Calculated properties

elementary step CH3CH* + * → CH2CH* + H* on Rh(211) by harmonic transition-state theory on rev-vdW-DF2 (remark: this method missed its lab check on barriers) → lg(k_fwd/s⁻¹) at 200 °C 9.9, lg(k_fwd/s⁻¹) at 300 °C 10.3, lg(k_fwd/s⁻¹) at 400 °C 10.7, log10 of the reverse rate coefficient in s⁻¹ per surface site at 300 °C, for unit coverages of the reacting species 7.8
acac* → CH3C(O)CHC(CH2)O* + H* on the Pt(111) surface, acac: acetylacetonate by harmonic transition-state theory on RPBE//rev-vdW-DF2 → lg(k_fwd/s⁻¹) at 200 °C 5.0, lg(k_fwd/s⁻¹) at 300 °C 6.5, lg(k_fwd/s⁻¹) at 400 °C 7.5, log10 of the reverse rate coefficient in s⁻¹ per surface site at 300 °C, for unit coverages of the reacting species 4.3
step in which adsorbed CH3C(CH2)CH2 and adsorbed O react to give adsorbed CH3C(CH)CH2 and adsorbed OH on Mo(321) by harmonic transition-state theory on optB88-vdW//rev-vdW-DF2 (remark: the same calculation in rev-vdW-DF2 missed its lab check on barriers) → base-10 logarithm of the per-site forward rate constant in s⁻¹ at 200 °C and unit coverages -1.5, base-10 logarithm of the per-site forward rate constant in s⁻¹ at 300 °C and unit coverages 0.9, base-10 logarithm of the per-site forward rate constant in s⁻¹ at 400 °C and unit coverages 2.5, log10 of the reverse rate coefficient in s⁻¹ per surface site at 300 °C, for unit coverages of the reacting species 5.4
surface reaction AlH2(CH2CHCH2)_ads → AlH2_ads + CH2CHCH2_ads at the Al/Ni-terminated (110) surface of NiAl by harmonic transition-state theory on optB88-vdW//rev-vdW-DF2 (remark: the same calculation in rev-vdW-DF2 missed its lab check on barriers) → lg(k_fwd/s⁻¹) at 200 °C 5.3, lg(k_fwd/s⁻¹) at 300 °C 6.4, lg(k_fwd/s⁻¹) at 400 °C 7.3, log10 of the reverse rate coefficient in s⁻¹ per surface site at 300 °C, for unit coverages of the reacting species 9.5, base-10 logarithm of the reactive sticking coefficient at 300 °C 0.0
the reaction cyclo[C(CH2CH3)CH(O)CHCHCHCH]* + O* → cyclo[C(CH2CH2)CH(O)CHCHCHCH]* + OH* on Ru(10-11) by harmonic transition-state theory on RPBE//rev-vdW-DF2 → base-10 logarithm of the per-site forward rate constant in s⁻¹ at 200 °C and unit coverages -5.2, base-10 logarithm of the per-site forward rate constant in s⁻¹ at 300 °C and unit coverages -2.2, base-10 logarithm of the per-site forward rate constant in s⁻¹ at 400 °C and unit coverages -0.1, log10 of the reverse rate coefficient in s⁻¹ per surface site at 300 °C, for unit coverages of the reacting species 3.8
reaction AlCpCl2* → AlCpCl* + Cl* on Al/Co-terminated CoAl(110) by harmonic transition-state theory on r2SCAN+rVV10//rev-vdW-DF2 (remark: the same calculation in rev-vdW-DF2 missed its lab check on barriers; the slab's lower magnetic state isn't used) → lg(k_fwd/s⁻¹) at 200 °C 11.9, lg(k_fwd/s⁻¹) at 300 °C 12.0, lg(k_fwd/s⁻¹) at 400 °C 12.1, log10 of the reverse rate coefficient in s⁻¹ per surface site at 300 °C, for unit coverages of the reacting species 10.1, base-10 logarithm of the reactive sticking coefficient at 300 °C 0.0
elementary step AlH3Br* + * → AlH2Br* + H* on W(110) by harmonic transition-state theory on optB88-vdW//rev-vdW-DF2 (remark: the same calculation in rev-vdW-DF2 missed its lab check on barriers) → lg(k_fwd/s⁻¹) at 200 °C 12.7, lg(k_fwd/s⁻¹) at 300 °C 12.7, lg(k_fwd/s⁻¹) at 400 °C 12.8, log10 of the reverse rate coefficient in s⁻¹ per surface site at 300 °C, for unit coverages of the reacting species 10.8
the reaction Ta(NH)Cl3* → Ta(HCl)NCl2* on N-terminated ε-TaN(10-11) by harmonic transition-state theory on rev-vdW-DF2 (remark: this method missed its lab check on barriers; no saddle, and the path may rise further) → lg(k_fwd/s⁻¹) at 200 °C -3.9, lg(k_fwd/s⁻¹) at 300 °C -0.8, lg(k_fwd/s⁻¹) at 400 °C 1.4, base-10 logarithm of the reverse reaction rate constant in s⁻¹ at 300 °C 10.9
the reaction Al(N(CH3)2)2* + TiCpCl3* → Al(N(CH3)2)2Cl* + TiCpCl2* on Al-terminated γ-TiAl(110) by harmonic transition-state theory on RPBE//rev-vdW-DF2 (remark: may include the slab's own magnetism; close to its periodic image, so may depend on the cell's size; a lower minimum lies just before the saddle) → base-10 logarithm of the per-site forward rate constant in s⁻¹ at 200 °C and unit coverages 5.5, base-10 logarithm of the per-site forward rate constant in s⁻¹ at 300 °C and unit coverages 6.5, base-10 logarithm of the per-site forward rate constant in s⁻¹ at 400 °C and unit coverages 7.2
reaction Cu(hfac)(cod)* → Cu(cod)* + hfac* on Cu(111), cod: 1,5-cyclooctadiene, hfac: hexafluoroacetylacetonate by harmonic transition-state theory on rev-vdW-DF2 (remark: this method missed its lab check on barriers; no saddle was found on the path) → lg(k_fwd/s⁻¹) at 200 °C 12.7, lg(k_fwd/s⁻¹) at 300 °C 12.9, lg(k_fwd/s⁻¹) at 400 °C 13.0, base-10 logarithm of the reactive sticking coefficient at 300 °C 0.0
reaction Mo(N(CH3)2)4* → Mo(N(CH3)2)3* + N(CH3)2* on Mo/N-terminated β-Mo2N(001) by harmonic transition-state theory on RPBE//rev-vdW-DF2 → lg(k_fwd/s⁻¹) at 200 °C 11.7, lg(k_fwd/s⁻¹) at 300 °C 11.9, lg(k_fwd/s⁻¹) at 400 °C 12.1, log10 of the reverse rate coefficient in s⁻¹ per surface site at 300 °C, for unit coverages of the reacting species -4.7, base-10 logarithm of the reactive sticking coefficient at 300 °C -7.1
the reaction CHNH2* → CNH2* + H* on Si-terminated tetragonal WSi2(112) by harmonic transition-state theory on optB88-vdW//rev-vdW-DF2 (remark: the same calculation in rev-vdW-DF2 missed its lab check on barriers; the surface itself rearranges) → lg(k_fwd/s⁻¹) at 200 °C 4.0, lg(k_fwd/s⁻¹) at 300 °C 5.7, lg(k_fwd/s⁻¹) at 400 °C 6.8
surface dissociation step Hf(NH2)I2* + * → Hf(NH2)I* + I* on Hf/N-terminated HfN(100) by harmonic transition-state theory on r2SCAN+rVV10//rev-vdW-DF2 (remark: the same calculation in rev-vdW-DF2 missed its lab check on barriers) → lg(k_fwd/s⁻¹) at 200 °C 11.2, lg(k_fwd/s⁻¹) at 300 °C 11.4, lg(k_fwd/s⁻¹) at 400 °C 11.5
reaction Ti(Cp)* + H* → Ti* + CpH* on N/Ti-terminated TiN(100) by harmonic transition-state theory on rev-vdW-DF2 (remark: this method missed its lab check on barriers; a lower minimum lies just before the saddle) → base-10 logarithm of the per-site forward rate constant in s⁻¹ at 200 °C and unit coverages -10.2, base-10 logarithm of the per-site forward rate constant in s⁻¹ at 300 °C and unit coverages -6.1, base-10 logarithm of the per-site forward rate constant in s⁻¹ at 400 °C and unit coverages -3.3
the reaction CH3C(CH2)NH2* → CH2C(CH2)NH2* + H* on Si-terminated CoSi2(111) by harmonic transition-state theory on optB88-vdW//rev-vdW-DF2 (remark: the same calculation in rev-vdW-DF2 missed its lab check on barriers) → lg(k_fwd/s⁻¹) at 200 °C 5.3, lg(k_fwd/s⁻¹) at 300 °C 6.6, lg(k_fwd/s⁻¹) at 400 °C 7.5, log10 of the reverse rate coefficient in s⁻¹ per surface site at 300 °C, for unit coverages of the reacting species 6.5, base-10 logarithm of the reactive sticking coefficient at 300 °C -1.0
elementary step *SiH3Cl → *SiH3 + *Cl on the Si/Ti-terminated (131) facet of TiSi2 (C54 structure, a < b < c) by harmonic transition-state theory on optB88-vdW//rev-vdW-DF2 (remark: the same calculation in rev-vdW-DF2 missed its lab check on barriers; it probably has a faster way to split) → lg(k_fwd/s⁻¹) at 200 °C 10.8, lg(k_fwd/s⁻¹) at 300 °C 11.1, lg(k_fwd/s⁻¹) at 400 °C 11.4, log10 of the reverse rate coefficient in s⁻¹ per surface site at 300 °C, for unit coverages of the reacting species 1.3, base-10 logarithm of the reactive sticking coefficient at 300 °C 0.0